First-principles data

Formula, Space group, System, Theory, Remark, Result
Sc₂SeS (112̄0) surface, "R3m, rhombohedral", 9.1 Å thick film, HSE06 hybrid DFT, -, density of states within about 0.2 eV of the Fermi energy 0.397 states/eV per atom
TiPdAu2, Pmmn, "(100) surface, 7.0 Å film", WC, -, density of states within about 0.2 eV of the Fermi energy 0.867 states/eV per atom
Ta₃B₂, -, "(101)-oriented film, roughly 9 Å in thickness, outermost Ta sites occupied by Nb", r2SCAN meta-GGA, -, density of states within about 0.2 eV of the Fermi energy 0.442 states/eV per atom
CuY₂Te, -, "(010)-oriented film, film thickness ~11 Å, plane indexed on the ordered lattice", HSE06 hybrid DFT, -, density of states within about 0.2 eV of the Fermi energy 0.471 states/eV per atom
Sn₆AuPd₃ (112̄0) surface, "R3̄m, rhombohedral", 6.6 Å thick film, DFT (PBEsol), doubtful, density of states within about 0.2 eV of the Fermi energy 0.516 states/eV per atom
Y2GaSi2, -, "(100) film, about 8 Å thick (on the ordered crystal's own axes)", HSE06 hybrid DFT, -, density of states within about 0.2 eV of the Fermi energy 0.381 states/eV per atom
Fe₄Ge, -, "(110)-oriented film, ca. 9 Å thick", r2SCAN meta-GGA, -, density of states within about 0.2 eV of the Fermi energy 0.774 states/eV per atom; spin polarisation of the electronic states near the Fermi level -59.69 %; maximum site-projected spin moment 2.992 Bohr magnetons
NiCoAs (101̄0) surface, "P6̄2m, hexagonal", 10.4 Å thick film, DFT (PBEsol), -, density of states within about 0.2 eV of the Fermi energy 0.944 states/eV per atom
AlCu₆, "R3̄m, rhombohedral", -, BEEF-vdW, -, density of states within about 0.2 eV of the Fermi energy 0.300 states/eV per atom
β-FeBiO₃ (001) surface, "Pnma, orthorhombic", 8.1 Å thick film, DFT (PBEsol), not the ground state, density of states within about 0.2 eV of the Fermi energy 0.394 states/eV per atom; spin polarisation of the electronic states near the Fermi level -81.47 %; maximum site-projected spin moment 3.452 Bohr magnetons
Sc4RuPd3, P4/mmm, -, HSE06 hybrid DFT, -, density of states within about 0.2 eV of the Fermi energy 0.445 states/eV per atom
ZnMg₄Sr₅ (101) surface, "P4/mmm, tetragonal", 11.9 Å thick film, BEEF-vdW, -, density of states within about 0.2 eV of the Fermi energy 0.983 states/eV per atom
SnCuAg (110) surface, "F4̄3m, cubic", 6.4 Å thick film, r2SCAN meta-GGA, doubtful, density of states within about 0.2 eV of the Fermi energy 0.420 states/eV per atom
Cu₅Ag (110) surface, "P4/mmm, tetragonal", 3.7 Å thick film, HISS, -, density of states within about 0.2 eV of the Fermi energy 0.239 states/eV per atom
SnAg₅, -, "(010)-oriented film, thickness ≈ 9 Å, indexed as {110} in the underlying cubic cell", DFT (PBEsol), -, density of states within about 0.2 eV of the Fermi energy 0.259 states/eV per atom
YCu4Al2, I4/mmm, "(101) surface, 11.9 Å film", HISS, -, density of states within about 0.2 eV of the Fermi energy 0.255 states/eV per atom
RhIrLaSb₂ (100) surface, "P4/nmm, tetragonal", 4.6 Å thick film, DFT (PBEsol), -, density of states within about 0.2 eV of the Fermi energy 0.412 states/eV per atom
NiPt₂CoFe₄ (110) surface, "P4mm, tetragonal", 7.5 Å thick film, HSE06 hybrid DFT, -, density of states within about 0.2 eV of the Fermi energy 0.262 states/eV per atom; spin polarisation of the electronic states near the Fermi level -41.67 %; maximum site-projected spin moment 3.550 Bohr magnetons
Sr₄Sb₂N, -, "(100)-oriented film, ≈10-Å-thick layer with the outermost Sb substituted by As, indices in the ordered crystal's lattice basis", DFT (PBEsol), -, density of states within about 0.2 eV of the Fermi energy 1.060 states/eV per atom
Sn₂Sc₂Mg, "P4/mbm, tetragonal", -, r2SCAN+rVV10, -, density of states within about 0.2 eV of the Fermi energy 0.372 states/eV per atom
Ga₂Pd₆Sc (010) surface, "C2/m, monoclinic", 6.7 Å thick film, DFT (PBEsol), -, density of states within about 0.2 eV of the Fermi energy 0.444 states/eV per atom
VGe2, I4/mmm, "(100) surface, 4.9 Å film", HSE06 hybrid DFT, -, density of states within about 0.2 eV of the Fermi energy 0.501 states/eV per atom
AlY₃Se₂, "Immm, orthorhombic", -, r2SCAN-L, -, density of states within about 0.2 eV of the Fermi energy 0.219 states/eV per atom
GaMg, "Cmcm, orthorhombic", -, optB86b-vdW, -, density of states within about 0.2 eV of the Fermi energy 0.310 states/eV per atom; average Fermi velocity 9.572 10⁵ m/s